Simulation summary

formula & symmetry & theory & ΔEg (smallest vertical gap minus band gap, HSE06 with SOC) [eV] & Eg(HSE06) − Eg(HSE06+SOC) [eV] \\
\hline
SrInI2F & P4/nmm & HSE06 with spin-orbit coupling & 0.34 & 0.17 \\
CsTh₂As₂P & P3̄m1 & HSE06 with spin-orbit coupling & 0.06 & 0.05 \\
wurtzite BeTe & P63mc & HSE06 with spin-orbit coupling & 0.66 & 0.33 \\
Cu₂MgGeTe₄ & I4̄2m & HSE06 with spin-orbit coupling & 0.05 & 0.21 \\
Rb2CuSb & Cmcm & HSE06 with spin-orbit coupling & 0.05 & 0.01 \\
Cu₂CdSnTe₂Se₂ & Fmm2 & HSE06 with spin-orbit coupling & 0.00 & 0.12 \\
Al₂SnTe₄ & I422 & HSE06 with spin-orbit coupling & 0.11 & 0.27 \\
Li₂TaNbO₄ & Amm2 & HSE06 with spin-orbit coupling & 0.00 & 0.11 \\
LiInOF₂ & Pnma & HSE06 with spin-orbit coupling & 0.00 & 0.00 \\
Al₄SiC₄ & I4̄2m & HSE06 with spin-orbit coupling & 0.23 & 0.00 \\
LiLu3Cu2S6 & P31m & HSE06 with spin-orbit coupling & 0.58 & 0.02 \\
Cs₂Sn₂O₃ & I2₁3 & HSE06 with spin-orbit coupling & 0.00 & 0.09 \\